Calculated properties

According to PBEsol, RhNi3Ag4 (R3m) has a computed electronic band gap of 0.0 eV. According to HSE06@PBE, Sr3Ta2O8 (R-3m) (+1% uniaxial strain along [1-100]) has a computed minimum direct band gap of 5.729 eV. At the HSE06 level, MgZnC (P4222) shows a median optical transition energy E_med of 5.342 eV and an energy difference ΔE with respect to the F-43m ordered configuration of 72.39 meV/atom. At the r2SCAN level, Fe2Se3 (R-3) (remark: doubtful: it includes the strain energy of another functional's geometry) shows a formation enthalpy of -0.1 eV atom⁻¹. At the LDA level, C13H6S12 (P-1) (under 0.5 GPa) shows a computed minimum direct band gap of 1.047 eV. According to MACE-MPA-0 (machine-learned potential), AgCu2VSe4 (P-42m) has a softest optical mode frequency at q = 0 (negative if unstable) of 41.99 cm-1. At the PBEsol level, InGa3As3Sb (P3m1) (remark: without LO-TO splitting) shows a highest Γ-point phonon frequency of 254 cm-1. According to MACE-MPA-0 (machine-learned potential), CaSiS3 (Pm-3m) has a formation enthalpy of -0.8 eV atom⁻¹. At the PBEsol level, Ta4CdC3 (P63/mmc) shows an average volume per atom of 13 Å³/atom. At the r2SCAN level, Ag2Al2GeO6 (C2/m) shows a computed minimum direct band gap of 2.170 eV. At the r2SCAN level, Ni3In (P63/mmc) (under 8 GPa) shows a volumetric change of -4.176 %. According to SOGGA11, Pb8S5SeTe2 (P2/m) (+3% axial strain in the [001] direction) has a strain energy Es of 2.938 meV/atom and a uniaxial stress (tension positive) of 1.240 GPa. According to r2SCAN, Pb2ErNbO6 (Fm-3m) has a formation enthalpy of -2.4 eV atom⁻¹. At the r2SCAN level, Tl3WO3F3 (R3) (under 8 GPa) shows an effective mass of electrons of 0.73 m_0. According to PBEsol, In3Ga4NAs6 (Cm) has an average volume per atom of 23 Å³/atom. According to r2SCAN+D3(BJ), C6H6Ga2F2O4 (P-1) has an effective mass of electrons of 1.29 m_0. At the LDA level, Cu2CrSe4 (I-42m) (remark: doubtful: the gap is so narrow that the bands may be crossed or inverted) shows a computed electronic band gap of 0.1 eV. At the MS-B86bl level, FeCo3Ni4 (Immm) (on the lattice of FePt3Ni4) shows a computed electronic band gap of 0.0 eV. At the PET-MAD-S 1.6 (machine-learned potential) level, Rb2CdPb (Cmcm) shows a formation enthalpy of -0.3 eV atom⁻¹. According to WC, CuInSn (P4mm) (under 2 GPa) has a density of electronic states g(E) within roughly 0.2 eV on either side of the Fermi level of 0.405 states/eV per atom. At the r2SCAN level, SrFeBi2O6 (R3) shows a net spin moment of 0.4 μB/atom. According to PBEsol, La2NiGa10 (I4/mmm) (ε_biax = +3% in the (100) plane, all other strains zero) has a density of electronic states g(E) within roughly 0.4 eV on either side of the Fermi level of 0.299 states/eV per atom and a ⟨σ∥⟩ (tension positive) of 4.604 GPa. According to MACE-MPA-0+D3(BJ) (machine-learned potential), Pb2SnTiO6 (Fm-3m) has a softest optical mode frequency at q = 0 (negative if unstable) of -147.3 cm-1. At the HSE06 level, Nb3MoAl4 (Amm2) shows a computed electronic band gap of 0.0 eV. At the PBEsol level, CrPt2Al4 (R-3m) shows a density of electronic states g(E) within roughly 0.4 eV on either side of the Fermi level of 0.227 states/eV per atom, a Voigt–Reuss–Hill shear modulus of 85.07 GPa, a Young's modulus E in the Hill approximation of 216.5 GPa, a stiffness matrix element C11 of 289.3 GPa, a stiffness matrix element C12 of 114.0 GPa and a stiffness matrix element C13 of 82.19 GPa. At the AM05 level, LuGa2Al2 (I4/mmm) (-1% isotropic strain within the (001) plane) (remark: doubtful) shows a density of electronic states g(E) within roughly 0.2 eV on either side of the Fermi level of 0.366 states/eV per atom. According to rVV10, C6H12N2Te4 (P-1) has an average volume per atom of 13 Å³/atom. At the r2SCAN level, TiPt6Sn (P4/mmm) shows a bulk modulus B0 of 234 GPa. At the r2SCAN level, BaAgAlF6 (P312) (at 3 GPa) shows a median optical transition energy E_med of 14.75 eV. Measurements on BaSi2 (orthorhombic) find a band gap of 1.3 eV (polycrystal, resistivity vs temperature). At the GW (G0W0 from r2SCAN) level, BaSi2 (P4332) (remark: doubtful) shows a computed electronic band gap of 0.4 eV. At the HSE06+D3 level, Na2H16SO12 (P-1) (ε_biax = +2.25% in the (001) plane, all other strains zero) shows a computed minimum direct band gap of 6.927 eV. At the r2SCAN level, Pd5Cu3 (P4/mmm) ([100]–[001] shear strain: +1.5%) shows an average nearest-neighbor distance ⟨dNN⟩ of 2.601 angstrom, a minimum first-shell distance around Pd of 2.600 angstrom and a maximum distance from Pd to its first-shell neighbors of 2.812 angstrom.